Calculated properties

According to DFT (r2SCAN), Cu3Ga2La (Cmmm, orthorhombic) has a gallium 4s occupation number per atom of 1.2, a centre of gravity of the occupied Ga 4s states with respect to the Fermi energy of -6.73 eV, a gallium 4p occupation number per atom of 2.5 and a centre of gravity of the occupied Ga 4p states with respect to the Fermi energy of -3.19 eV.
At the DFT (r2SCAN) level, La2Ru2GaSn (Cm) shows a lanthanum 5d occupation number per atom of 2.2, a centre of gravity of the occupied La 5d states with respect to the Fermi energy of -2.21 eV, a lanthanum 4f occupation number per atom of 0.3, a centre of gravity of the occupied La 4f states with respect to the Fermi energy of -1.35 eV, a ruthenium 4d occupation number per atom of 7.4 and a centre of gravity of the occupied Ru 4d states with respect to the Fermi energy of -1.93 eV.
According to r2SCAN+rVV10, Po3ScU (Cmcm, orthorhombic) has a polonium 6p occupation number per atom of 4.5 and a centre of gravity of the occupied Po 6p states with respect to the Fermi energy of -2.92 eV.
At the r2SCAN+rVV10 level, C10H11Cl2N3Pd (P-1, triclinic) shows a palladium 4d occupation number per atom of 8.8, an occupied Pd 4d band center relative to the valence band maximum of -1.66 eV, a carbon 2p occupation number per atom of 2.8, an occupied C 2p band center relative to the valence band maximum of -5.36 eV, a nitrogen 2p occupation number per atom of 3.2 and an occupied N 2p band center relative to the valence band maximum of -5.84 eV.
At the r2SCAN+U+rVV10 level, Cl6FeKMn (P312, trigonal) shows a chlorine 3p occupation number per atom of 5.6 and an occupied Cl 3p band center relative to the valence band maximum of -2.32 eV.
According to DFT (r2SCAN), ZrCu2 (P6/mmm) has a zirconium 4d occupation number per atom of 3.4, a centre of gravity of the occupied Zr 4d states with respect to the Fermi energy of -2.17 eV, a copper 3d occupation number per atom of 9.7 and a centre of gravity of the occupied Cu 3d states with respect to the Fermi energy of -3.28 eV.
According to DFT (r2SCAN), GaSnZn2 (I-42d, tetragonal) has a zinc 3d occupation number per atom of 10, a centre of gravity of the occupied Zn 3d states with respect to the Fermi energy of -7.64 eV, a gallium 4s occupation number per atom of 1.5, a centre of gravity of the occupied Ga 4s states with respect to the Fermi energy of -6.44 eV, a gallium 4p occupation number per atom of 2.7 and a centre of gravity of the occupied Ga 4p states with respect to the Fermi energy of -3.38 eV.
According to DFT (r2SCAN), LiPaS4U2 (P2/m, monoclinic) has a protactinium 6d occupation number per atom of 2.8, a protactinium 5f occupation number per atom of 1.8, a centre of gravity of the occupied Pa 5f states with respect to the Fermi energy of -1.35 eV, a uranium 6d occupation number per atom of 2.5, a uranium 5f occupation number per atom of 3.0 and a centre of gravity of the occupied U 5f states with respect to the Fermi energy of -0.78 eV.
According to DFT (r2SCAN), GaHf2Pt9 (P4/mmm, tetragonal) has a gallium 4p occupation number per atom of 2.1 and a centre of gravity of the occupied Ga 4p states with respect to the Fermi energy of -4.97 eV.
According to r2SCAN+rVV10, KZnNpSe3 (Cmcm) has a potassium 3p occupation number per atom of 6.0, an occupied K 3p band center relative to the valence band maximum of -14.77 eV, a zinc 3d occupation number per atom of 10, an occupied Zn 3d band center relative to the valence band maximum of -7.97 eV, a neptunium 6d occupation number per atom of 2.0 and a neptunium 5f occupation number per atom of 4.2.
At the r2SCAN+U level, Ac3FeGa2O9 (P-3m1, trigonal) shows an actinium 6d occupation number per atom of 1.0, an occupied Ac 6d band center relative to the valence band maximum of -3.09 eV, an actinium 5f occupation number per atom of 0.4, an occupied Ac 5f band center relative to the valence band maximum of -2.82 eV, an oxygen 2p occupation number per atom of 4.9 and an occupied O 2p band center relative to the valence band maximum of -2.61 eV.
At the r2SCAN+rVV10 level, Bi4La5Sb (I4/m, tetragonal) shows a lanthanum 5d occupation number per atom of 1.9, a lanthanum 4f occupation number per atom of 0.2, a centre of gravity of the occupied La 4f states with respect to the Fermi energy of -1.15 eV, a bismuth 6s occupation number per atom of 1.6, a centre of gravity of the occupied Bi 6s states with respect to the Fermi energy of -10.18 eV and a bismuth 6p occupation number per atom of 3.7.
At the r2SCAN+rVV10 level, C10H10O12Zn2 (P21/c) shows an oxygen 2p occupation number per atom of 4.9 and an occupied O 2p band center relative to the valence band maximum of -3.61 eV.
According to DFT (r2SCAN), Ge2La6S14V (P3, trigonal) has a lanthanum 5d occupation number per atom of 1.7, a lanthanum 4f occupation number per atom of 0.2, an occupied La 4f band center relative to the valence band maximum of -2.39 eV, a germanium 4s occupation number per atom of 1.1, an occupied Ge 4s band center relative to the valence band maximum of -10.93 eV and a germanium 4p occupation number per atom of 2.1.
According to DFT (r2SCAN), La2O6Te (P212121, orthorhombic) has a tellurium 5p occupation number per atom of 1.2, an occupied Te 5p band center relative to the valence band maximum of -4.66 eV, an oxygen 2p occupation number per atom of 4.9 and an occupied O 2p band center relative to the valence band maximum of -1.69 eV.
According to DFT (r2SCAN), BaLa3Mg4 (Pmmm, orthorhombic) has a barium 5p occupation number per atom of 6.0, a centre of gravity of the occupied Ba 5p states with respect to the Fermi energy of -13.97 eV, a lanthanum 5d occupation number per atom of 2.8, a centre of gravity of the occupied La 5d states with respect to the Fermi energy of -1.06 eV, a lanthanum 4f occupation number per atom of 0.1 and a centre of gravity of the occupied La 4f states with respect to the Fermi energy of -0.57 eV.